Computed values

Task: estimate the ωB97X-D3(BJ) result for gaseous YI2⁺ (singlet, cation of: yttrium diiodide).
Answer: zero-point energy 0.037 eV

Q: What does PBEsol give for a Pd_i center in monoclinic HfO2 (at the global minimum of its migration energy profile) (remark: not checked against measurements)?
A: The relaxation volume (charge 0) is 10.1 Å³.

Q: What does r²SCAN+rVV10 give for the etch step H2O2(g) → H2O (near the surface, with no covalent bond to it) + O (on the site's own Si and its neighbour Si), with the surface's Si-Si parted (the first reaction of H2O2 near the Si-Si back bond of (*Si)(*SiH)2Si(OH)) on Si(110):H (1 H per top Si) (simulation box with 1.25 nm² in-plane area) (remark: this method missed its lab check on barriers; another bond may react more easily)?
A: The activation barrier (from the adsorbed state) is 0.71 eV, the transition-state energy (relative to the separated reactants) is 0.29 eV and the reverse barrier is 5.58 eV.

Task: estimate the LAK on r²SCAN geometries result for a Ga atom (neighbours O at 1.84, 1.86, 1.88 and 1.97 Å; nearest metal Ga at 2.74 Å; 4.12 Å from the defect) at an O vacancy (charge +1; the missing O was bonded to 1 In and 2 Ga; nearest metals Ga at 1.8 Å, In at 2.0 Å, Ga at 2.5 Å, Ga at 3.4 Å and Ga at 3.5 Å) in amorphous In-Ga oxide (In:Ga = 1:5) (remark: not checked against measurements; a learned potential made the glass; the isotropic part lacks core polarization).
Answer: isotropic ⁶⁹Ga hyperfine coupling 159 MHz, principal ⁶⁹Ga hyperfine value (smallest in size) 155 MHz, principal ⁶⁹Ga hyperfine value (middle in size) 155 MHz and principal ⁶⁹Ga hyperfine value (largest in size) 168 MHz

Q: What does r²SCAN + Boltzmann transport with a constant mean free path give for BaPdAs (P-6m2) (after r2SCAN structural relaxation) (remark: not checked against measurements; without dispersion, so weakly bound layers or chains may lie too far apart)?
A: The transverse orbital magnetoresistance Δρ/ρ (averaged over three axes, with field times mean free path at 100 T nm) is 0.19 %, the transverse orbital magnetoresistance Δρ/ρ (averaged over three axes, with field times mean free path at 1000 T nm) is 13 %, the longitudinal orbital magnetoresistance Δρ/ρ (averaged over three axes, with field times mean free path at 100 T nm) is 0.091 % and the longitudinal orbital magnetoresistance Δρ/ρ (averaged over three axes, with field times mean free path at 1000 T nm) is 2.9 %.

Task: estimate the r²SCAN-D4//ωB97X-D3(BJ) result for an intermediate in the gas-phase formation of MoH(O)Cl3 and BH2Cl from MoOCl4 and BH3 via ligand exchange (total spin 0, having both the existing and the new bonds) (remark: not checked against measurements).
Answer: enthalpy at 298 K relative to the separated reactants -70.5 kJ/mol

Task: estimate the PBEsol result for the band of the rock of CH3 bonded to Si (mixed with the antisymmetric Si-C stretch of CH3 bonded to Si; the 3rd highest in wavenumber of 3 such; one mode per cell) at the reacting site after the step O-H* + SiMe3Cl → O-SiMe2Cl* + CH4 on a-SiO2 (4.1 OH/nm²) (computational cell 1.5 nm² in area) (remark: such values missed their lab check in r2SCAN+rVV10; one small patch, and a learned potential made the glass; the product may have lower forms).
Answer: harmonic wavenumber 671 cm-1

Task: estimate the r2SCAN result for an O atom (bonded to 1 Ga and 2 Zn; 3.15 Å from the defect) at an O vacancy holding one H (charge -1; as H on metal; the missing O was bonded to 1 Ga and 3 Zn; nearest metals Zn at 1.5 Å, Zn at 1.6 Å, Zn at 1.8 Å, Zn at 2.0 Å and Zn at 3.3 Å) in amorphous gallium-zinc oxide (1:2 Ga:Zn) (remark: not checked against measurements; a learned potential made the glass; metals trap two of the electrons, and in HSE06 such forms are almost never as stable as charge +1; without the cell's charged background, about 0.2 eV higher per unit of positive charge; with the core hole its sign may differ).
Answer: initial-state O 1s binding-energy shift (relative to its element's mean in the defect-free film) -0.35 eV and initial-state O 1s binding-energy shift (relative to the same atom without the defect) 0.03 eV

Task: estimate the r2SCAN result for copper at the coincidence-lattice interface between Mo(110) and bcc Ta(110) (solute coverage 1 atom per 0.63 nm², 9:8 coincidence cell, 19.5° rotation, Ta strained 1.1% and 1.1%) (remark: not checked against measurements; an idealized interface, with no sites tried inside the Ta; an atom of the conductor has entered the other material).
Answer: segregation energy from a substitutional site in bulk Mo (negative if bound) (most stable site) -0.80 eV

Task: estimate the r²SCAN+rVV10//rev-vdW-DF2 result for RhF(ads) on N-precovered Rh(111) with an N areal density of 6.0 × 10^14 cm⁻² (slab area 1.01 × 10⁻¹⁴ cm² per cell) (remark: the same calculation in rev-vdW-DF2 missed its lab check on clean surfaces; the layer has a lower arrangement that the search missed; the slab's lower magnetic state isn't used).
Answer: formation energy (against Rh(s), HF(g) and H2(g)) 1.10 eV and change in adsorption energy from the clean surface (positive if weaker) 0.08 eV

Task: estimate the ωB97M-V/SMD//B3LYP-D4 result for Ge-H oxidation of GeH2(GeH3)-H (Ge cluster model) by H2O2(aq) (single-step oxidation in 1 M etchant, 3 extra water molecules treated explicitly) (remark: this method missed its lab check; B3LYP-D4 and ωB97M-V disagree, so the saddle may be misplaced; probably too high, as this functional overestimates saddles with a long O-O bond; ωB97M-V's barriers for Ge and SiGe are far above those from measured etch rates).
Answer: Gibbs energy barrier at 25 °C (largest rise from the reactants or any minimum reached first) 168.2 kJ/mol, log10 of the Eyring rate per bond in s⁻¹ (25 °C, 1 mol/L of etchant) -16.7 and log10 of the second-order Eyring rate constant per bond in L mol⁻¹ s⁻¹ (25 °C, dilute limit) -16.7

Q: What does HSE06 give for a Cr_i center in sinoite (Si2ON2) (remark: a lower state may be missing; this method missed its lab check on levels)?
A: The zero phonon line (electron capture at charge +2) is 4.45 eV, the relaxation energy (electron capture at charge +2) is 1.47 eV, the mean phonon energy (electron capture at charge +2) is 63 meV, the lower bound on the Huang Rhys factor (electron capture at charge +2) is 23.2, the classical barrier to nonradiative capture (electron capture at charge +2) is 1.50 eV and the emission peak if radiative (electron capture at charge +2) is 2.98 eV.